Calculated properties

Task: estimate the hybrid DFT (HSE06) result for the (0001) surface of rhombohedral Ba2NF [R-3m, #166] (outermost layer a half-occupied layer of F, subsurface Ba, from the bulk band edges).
Answer: ionization potential 3.29 eV

Task: estimate the r2SCAN+rVV10 result for the (001) surface of Cu2CdSnTe4 [I-42m] (ending in half a plane of Cu over 2 Te, from the bulk band edges).
Answer: electron affinity 4.48 eV

Task: estimate the r2SCAN with HSE06 band edges result for a H interstitial defect (H(i)) in hexagonal Mg2Mo3O8 [P6_3mc, #186].
Answer: zero phonon line (hole capture at charge 0) 1.73 eV, relaxation energy (hole capture at charge 0) 0.49 eV, mean phonon energy (hole capture at charge 0) 78 meV, lower bound on the Huang Rhys factor (hole capture at charge 0) 6.3, classical barrier to nonradiative capture (hole capture at charge 0) 0.79 eV and emission peak if radiative (hole capture at charge 0) 1.24 eV

Task: estimate the r2SCAN+rVV10 with HSE06 band edges result for a Te interstitial (Te(i)) in monoclinic HgZn2Te3 [Cc, #9].
Answer: transition level above valence band (+2/+1) 0.11 eV, transition level below conduction band (+2/+1) 1.33 eV, transition level above valence band (+1/0) 0.28 eV and transition level below conduction band (+1/0) 1.16 eV

Task: estimate the hybrid DFT (HSE06) result for a Zr-on-Sc substitution (ZrSc) in rhombohedral ScWN3 [R3c, #161].
Answer: transition level above valence band (+1/0) 2.44 eV and transition level below conduction band (+1/0) 0.00 eV

Task: estimate the DFT (r2SCAN) result for the (001) surface of orthorhombic BiMnS2Cl [Pnma, #62] (outermost layer Bi, subsurface SCl).
Answer: moment within spheres of topmost atoms (Mn) 4.29 μB

Q: What does DFT (r2SCAN) give for a C-on-O substitution neighboring an In-on-Hf substitution (CO–InHf) in monoclinic hafnium dioxide [P2_1/c, #14] (remark: the host may rearrange around C_O–In_Hf(+5); the host may rearrange around C_O(+6); C_O(+6) may not be converged)?
A: The binding energy (positive if they attract) (C_O(+6) + In_Hf(-1) → C_O–In_Hf(+5)) is 1.89 eV.

Task: estimate the DFT (r2SCAN) result for the (001) surface of NbP [I41md] (ending in Nb over P).
Answer: work function 4.09 eV

Q: What does hybrid DFT (HSE06) give for the (011) surface of orthorhombic silver(I) dicyanamide (AgC2N3) [Pnma, #62] (outermost layer CN2, subsurface AgC, from the bulk band edges)?
A: The ionization potential is 6.89 eV.

Q: What does r2SCAN with HSE06 band edges give for a B vacancy defect (VB) in trigonal BiB2O4F [P3_2, #145] (3a site at (0.02, 0.4, 0.45)) (remark: further charges may be stable)?
A: The transition level above valence band (-1/-2) is 2.08 eV, the transition level below conduction band (-1/-2) is 3.87 eV, the transition level above valence band (-2/-3) is 2.15 eV and the transition level below conduction band (-2/-3) is 3.80 eV.

Task: estimate the r2SCAN+rVV10 result for the (100) surface of orthorhombic BaCu2Te2 [Pnma, #62] (outermost layer Ba, subsurface Te, from the bulk band edges).
Answer: electron affinity 2.79 eV

Task: estimate the r2SCAN with HSE06 band edges result for a Cl-on-O substitution (ClO) in monoclinic dirubidium tungstate (Rb2WO4) [C2/m, #12] (on the 8j site with fractional coordinates 0.14, 0.27, 0.08) (remark: further charges may be stable).
Answer: unpaired electrons (charge +1) 0.00, unpaired electrons (charge 0) 1 and unpaired electrons (charge -1) 0.00